Computed values

With HSE06, we obtain for the Ga–O complex (Ga$_{Si}$–O$_{C}$) in 4H-SiC (4H polytype, charge 0, spin 1/2, on the hexagonal site of Si and the quasi-cubic site of C, about C1 symmetry, nucleus: Si with 4 C at 1.84 to 1.89 Å, 3.15 Å from the atom with the most spin) (remark: the isotropic part lacks core polarization) a ²⁹Si isotropic hyperfine coupling constant of -79.2 MHz and an A$_{dip}$(²⁹Si) (A∥ = A$_{iso}$ + 2A_dip) of -1.62 MHz.
With HSE06, we obtain for near-interface Ga vacancy in a pseudomorphic Al$_{0.25}$Ga$_{0.75}$N/GaN(0001) heterostructure (6.2 Å into the GaN from interface 1, the Ga face, (0001), of GaN against Al0.25Ga0.75N, at a site bonded to 4 N) (remark: one site in one model; shallow levels aren't counted; the defect moves or rebonds away from this site) a most stable defect charge state with the Fermi energy at the valence-band maximum of GaN of 4 e and a favored charge state under n-type-limit conditions, E$_{F}$ = E$_{C}$ of GaN of -3 e.
Calculations on Sc/V co-doped orthorhombic Pbcn Hf$_{0.5}$Zr$_{0.5}$O$_{2}$ with 9.38% Sc and 9.38% V on the cation sites (stress-free, one quasi-random Hf13Zr13Sc3V3O64 cell) with r²SCAN+rVV10 yield a cell volume divided by the number of cation sites of 35.76 Å3.
With RPBE ΔSCF on r²SCAN+rVV10 geometries, we obtain for an O atom (in O3Ru; bonded to Ru) of reacted RuO4 (split into O3Ru (on Al) and O (on Al)) on bare Al(111) (coverage 0.91 per nm²) (remark: its lab check passed, but had no case like this; other products may be lower) an O 1s core-level binding energy (CLBE, Fermi-level reference, aligned to one measured peak) of 529.49 eV.
With HSE06, we obtain for the F–Y complex (F$_{O}$–Y$_{Zr}$) in HfZrO$_{4}$ [#7] (polar orthorhombic phase, Hf and Zr in alternate (001) planes, charge -1, spin 1/2, on the O site with 1 Hf and 2 Zr at a mean 2.11 Å, about C1 symmetry, nucleus: Zr with 7 O at 2.07 to 2.22 Å, 3.33 Å from the atom with the most spin) (remark: hardly checked against measurements for such a metal; this charge is never the stable one; the orbital term is left out, and may be large; the isotropic part lacks core polarization) a ⁹¹Zr anisotropic hyperfine coupling constant b (A∥ = a + 2b) of -2.94 MHz.
Calculations on the gas-phase reaction Nb(CH$_{3}$)$_{3}$Cl$_{2}$ + CH$_{3}$OH → Nb(CH$_{3}$O)(CH$_{3}$)$_{3}$Cl + HCl with ωB97X-D3(BJ) yield a molar reaction entropy Δ$_{r}$S at T = 298 K and p = 1 bar of -7.1 J/(mol K) and a reaction zero-point energy change ΔE$_{ZPE}$ of -9.8 kJ mol⁻¹.
With binary-encounter-Bethe (BEB) theory on Hartree-Fock orbitals with an ωB97M-V threshold, we obtain for gaseous Sn(OEt)4 (name: tetraethoxotin) (remark: this method missed its lab check) a peak total electron-impact ionisation cross-section of 29.9 Å².
Calculations on *BHN(C(CH$_{3}$)(NCH$_{3}$))(CH$_{3}$) → *Me-amd + *BH over Co(0001) (Me-amd: N,N'-dimethylacetamidinate) with rev-vdW-DF2 (remark: not checked against measurements) yield a ΔE$_{rxn}$ (species adsorbed separately) of 0.62 eV.
With HSE06, we obtain for a Si vacancy with added H near the interface of pseudomorphic Si0.75Ge0.25 on Si(001) (3.4 Å into the Si from interface 1) (remark: one site in one model) a net spin moment of the cell at charge -1 of 0.00 Bohr magnetons, a d$_{min}$ of the H atom (bond to Si, q = -1) of 1.488 Å and a partial charge of the hydrogen atom from intrinsic atomic orbitals, charge state -1 of -0.08 e.
With rev-vdW-DF2//r²SCAN+rVV10, we obtain for the reaction H(g) + F* → HF(g) (abstraction by a radical) at a surface Ge atom on F-passivated Ge(111) (1.25 nm² cell) (remark: not checked against measurements) an energy of adsorption before reaction, with negative values for bound states of -0.03 eV, a reaction energy with both reactants and products at infinite separation of -1.55 eV, an energy of reaction from isolated reactants to adsorbed products, before any product desorbs of -1.94 eV and a desorption energy of the gaseous product of 0.39 eV.
Calculations on outward diffusion of F at the Sc-terminated ScSi(010) surface (axes c < a < b, the most weakly bound atom of an adsorbed layer of 5.2 F atoms/nm² (3 per cell), with the others left on the surface, from its most stable site up to 2.15 Å deep to that on the surface) with RPBE + harmonic transition-state theory on rescaled rev-vdW-DF2 geometries and vibrations (remark: not checked against measurements; a lower route may have been missed; the saddle leads to a state with another adatom moved) yield a log₁₀ rate constant (s⁻¹) at 200 °C of 11.5, a log₁₀ rate constant (s⁻¹) at 300 °C of 11.7 and a log₁₀ rate constant (s⁻¹) at 400 °C of 11.9.
Calculations on the Ti–H complex (Ti$_{Hf}$–H$_{i}$) in HfO$_{2}$ [#29] (charge 0, spin 1/2, about C1 symmetry, nucleus: Hf with 7 O at 2.03 to 2.23 Å, 3.89 Å from the atom with the most spin) with PBEsol on HSE06 geometries (remark: hardly checked against measurements for such a metal; the electron may be partly the host's own; the isotropic part lacks core polarization) yield a ¹⁷⁷Hf isotropic hyperfine parameter a$_{iso}$ of 6.57 MHz and a ¹⁷⁷Hf dipolar HFC A$_{dip}$ (A∥ = A$_{iso}$ + 2A_dip) of 0.41 MHz.